HSE06 on r2SCAN geometries run on Hf-doped ZnO (P63mc, 6.25% of Zn sites substituted, 2.6×10²¹ cm⁻³), periodic impurity array (q = 0), undoped r2SCAN latt. params., site sym. 3m, w/o SOC (remark: this method missed its lab check; another form is close in energy, and other methods may prefer it) finished: calculated band gap change of the undoped host at the same electron concentration in a jellium background = -0.489 eV, increase in the optical gap ΔE_g,opt (undoped host, equal electron density in jellium) = 2.499 eV, optical effective mass m*_opt of the dopant-free host with as many extra electrons and a uniform neutralizing background = 0.632 mₑ, Drude plasma frequency of the pristine host with the same electron concentration and a uniform compensating background = 3.40 eV
LAK on r2SCAN geometries run on Si3Ge (P-4m2) with P on 0.521% of the Si sites (1.9×10²⁰ cm⁻³), ordered alloy, periodic array of neutral dopants, site beside 4 Si, at the undoped r2SCAN lattice, site symmetry -42m, no spin-orbit coupling (remark: the same calculation in HSE06 missed its lab check; another form is close in energy, and other methods may prefer it) finished: calculated band gap change of the undoped host at the same electron concentration in a jellium background = 0.002 eV
TASK on r2SCAN+rVV10 geometries run on HfS2 (P-3m1) with N replacing 2.08% of the S atoms, i.e. 6.2×10²⁰ N atoms per cm³, layered bulk crystal, periodic neutral dopants, pristine r2SCAN+rVV10 cell, no SOC (remark: the same calculation in HSE06 missed its lab check) finished: calculated Δ(E_C − E_V) of the pristine host with the same density p of jellium-compensated holes = 0.026 eV, optical mass m_opt with the acceptors replaced by host atoms and jellium at the same hole count = 0.919 mₑ, unscreened plasma frequency ħω_p (undoped host, same hole density, compensating jellium) = 0.965 eV
HSE06 on r2SCAN geometries run on BAs:Si (F-43m, N_Si = 5.7×10²⁰ cm⁻³, 1.56% of As sites), periodic charge-neutral doping, pristine r2SCAN lattice constants, SOC not included (remark: this method missed its lab check) finished: calculated Δ(E_C − E_V) of the pristine host with the same density p of jellium-compensated holes = -0.012 eV, optical mass m_opt with the acceptors replaced by host atoms and jellium at the same hole count = 0.331 mₑ, unscreened plasma frequency ħω_p (undoped host, same hole density, compensating jellium) = 1.54 eV
HSE06 on r2SCAN geometries run on cubic SrTiO3 (Pm-3m) with Ta on 12.5% of the Ti sites (2.1×10²¹ cm⁻³), periodic array of neutral dopants, at the undoped r2SCAN lattice, no spin-orbit coupling (remark: this method missed its lab check; forms that distort the whole host were lower) finished: calculated band gap change of the undoped host at the same electron concentration in a jellium background = 0.125 eV, optical effective mass m*_opt of the dopant-free host with as many extra electrons and a uniform neutralizing background = 0.715 mₑ, Drude plasma frequency of the pristine host with the same electron concentration and a uniform compensating background = 2.01 eV
TASK on r2SCAN geometries run on AlP (F-43m) with Cd on 6.25% of the Al sites (1.5×10²¹ cm⁻³), periodic array of neutral dopants, at the undoped r2SCAN lattice, no spin-orbit coupling (remark: the same calculation in HSE06 missed its lab check) finished: calculated Δ(E_C − E_V) of the pristine host with the same density p of jellium-compensated holes = 0.060 eV, optical mass m_opt with the acceptors replaced by host atoms and jellium at the same hole count = 0.658 mₑ, unscreened plasma frequency ħω_p (undoped host, same hole density, compensating jellium) = 1.78 eV
TASK on r2SCAN geometries run on 3C-SiC (space group F-43m) with 1.56% of the C atoms replaced by Se (7.6×10²⁰ cm⁻³), periodic charge-neutral doping, pristine r2SCAN lattice constants, SOC not included (remark: the same calculation in HSE06 missed its lab check) finished: calculated band gap change of the undoped host at the same electron concentration in a jellium background = -0.045 eV, optical effective mass m*_opt of the dopant-free host with as many extra electrons and a uniform neutralizing background = 0.346 mₑ, Drude plasma frequency of the pristine host with the same electron concentration and a uniform compensating background = 2.45 eV
LAK on r2SCAN geometries run on ZnO (P63mc) with Ti on 6.25% of the Zn sites (2.6×10²¹ cm⁻³), periodic array of neutral dopants, at the undoped r2SCAN lattice, site symmetry m, no spin-orbit coupling (remark: the same calculation in HSE06 missed its lab check; another form is close in energy, and other methods may prefer it) finished: calculated band gap change of the undoped host at the same electron concentration in a jellium background = -0.026 eV, increase in the optical gap ΔE_g,opt (undoped host, equal electron density in jellium) = 1.948 eV, optical effective mass m*_opt of the dopant-free host with as many extra electrons and a uniform neutralizing background = 0.579 mₑ, Drude plasma frequency of the pristine host with the same electron concentration and a uniform compensating background = 2.51 eV